CH8N4O4S in P-1 was studied in r2SCAN+D4 (remark: doubtful: it includes the strain energy of another functional's geometry), where its formation energy equals -0.7 eV per atom.
In7GaP2As6 in Pmm2 was studied in LDA (remark: doubtful: it includes the strain energy of another functional's geometry), where its formation energy equals -0.2 eV per atom.
Within GGA-PBEsol, Zr2RhNiCu2In2 in P-4m2 is found to have a formation energy of -0.4 eV per atom.
Within r²SCAN, FeWP2 in P-6m2 is found to have a formation energy of -0.3 eV per atom.